{"compound": "K3PS2Se2", "space_group": "No. 42", "method": "PET-OMAD-S (machine-learned potential)", "bulk modulus B0 [GPa]": 18}
{"compound": "ZnTlGaO4", "space_group": "No. 160", "system": "on the lattice of ZnTlAlO4", "method": "GGA-PBE", "bulk modulus B0 [GPa]": 172}
{"compound": "Pt4PbBi2Sb", "space_group": "Pmm2", "method": "SevenNet-l3i5 (machine-learned potential)", "bulk modulus B0 [GPa]": 100}
{"compound": "CaZn2PSb", "space_group": "P3m1", "method": "PET-MAD-S 1.6 (machine-learned potential)", "bulk modulus B0 [GPa]": 57}